crystal  case  theory  remark  result
amorphous oxide with a metal composition of In:Ga:Zn = 10:1:1  random O atom, free of defects  LAK with a full core hole on r2SCAN geometries  such values missed their lab check; a learned potential made the glass  1σ of the O K-edge XANES centroid (N = 32 sites) 0.28 eV; centroid of the O K-edge X-ray absorption spectrum from 528 to 548 eV, broadened by 1 eV, aligned to the experimental peak of ZnO and averaged over the 3 O sites coordinated by 2 In and 1 Ga 538.26 eV; centre of gravity of the oxygen K-edge absorption spectrum over 528–548 eV, with 1 eV broadening and calibration to the measured peak of ZnO, averaged across the 9 sites with 3 In as bonded neighbours 538.17 eV; centroid of the O K-edge X-ray absorption spectrum from 528 to 548 eV, broadened by 1 eV, aligned to the experimental peak of ZnO and averaged over the 5 O sites coordinated by 3 In and 1 Ga 538.48 eV; centroid of the O K-edge X-ray absorption spectrum from 528 to 548 eV, broadened by 1 eV, aligned to the experimental peak of ZnO and averaged over the 4 O sites coordinated by 3 In and 1 Zn 538.21 eV; centre of gravity of the oxygen K-edge absorption spectrum over 528–548 eV, with 1 eV broadening and calibration to the measured peak of ZnO, averaged across the 8 sites with 4 In as bonded neighbours 538.26 eV
amorphous In-Ga-Zn oxide (In:Ga:Zn = 4:1:1)  random O atom, defect-free  LAK with a full core hole on r2SCAN geometries  such values missed their lab check; a learned potential made the glass  1σ of the O K-edge XANES centroid (N = 32 sites) 0.26 eV; centroid of the O K-edge X-ray absorption spectrum from 528 to 548 eV, broadened by 1 eV, aligned to the experimental peak of ZnO and averaged over the 7 O sites coordinated by 2 In and 1 Ga 538.38 eV; centre of gravity of the oxygen K-edge absorption spectrum over 528–548 eV, with 1 eV broadening and calibration to the measured peak of ZnO, averaged across the 3 sites with 2 In, 1 Ga and 1 Zn as bonded neighbours 538.10 eV; centre of gravity of the oxygen K-edge absorption spectrum over 528–548 eV, with 1 eV broadening and calibration to the measured peak of ZnO, averaged across the 3 sites with 3 In as bonded neighbours 538.29 eV; centroid of the O K-edge X-ray absorption spectrum from 528 to 548 eV, broadened by 1 eV, aligned to the experimental peak of ZnO and averaged over the 8 O sites coordinated by 3 In and 1 Zn 538.25 eV; centre of gravity of the oxygen K-edge absorption spectrum over 528–548 eV, with 1 eV broadening and calibration to the measured peak of ZnO, averaged across the 3 sites with 4 In as bonded neighbours 538.12 eV